DFT results

Task: estimate the the study of doping limits (r2SCAN, against HSE06's band edges) result for Ba5Ta4O15 in P-3m1.
Answer: n-type doping limit (E_CBM − EF) -0.05 eV and VBM-referenced Fermi energy at the hole-doping limit 1.26 eV

Task: estimate the r2SCAN result for monoclinic bismuth tetratitanate in #15.
Answer: net spin moment 0.00 μ_B/atom

Q: What does RPA, on RPBE's structures give for a (31-1) slab of monoclinic Mo2Tm2C3 in #12?
A: The adsorption energy of CO in the random phase approximation is -1.53 eV.

Task: estimate the r2SCAN result for the point defect B_i in tetragonal Pt4Sr2Si2As in #119.
Answer: Eb of one added B atom -0.52 eV, change in cell volume induced by one extra boron atom 19.4 Å^3 and net cell magnetic moment change ΔM for one added B atom 0.00 μ_B

Q: What does r2SCAN+rVV10 give for the point defect Ni_i in indium(III) phosphide?
A: The Eb of one added Ni atom is -1.37 eV, the change in cell volume induced by one extra nickel atom is 3.1 Å^3 and the net cell magnetic moment change ΔM for one added Ni atom is 0.00 μ_B.

Q: What does r2SCAN give for a (113) slab of orthorhombic Ti2SrO5 in #63?
A: The surface energy is 0.79 J/m².

Q: What does r2SCAN+rVV10 give for orthorhombic GaPdNi in #62?
A: The G is 52 GPa and the elastic modulus is 142 GPa.

Task: estimate the r2SCAN+rVV10 result for trigonal Cd2PbCl6 in #162.
Answer: mass density 4.42 g/cm³, formation energy ΔEcp relative to the most competing phases 25 meV per atom and cohesive energy (E_coh) 2.93 eV atom⁻¹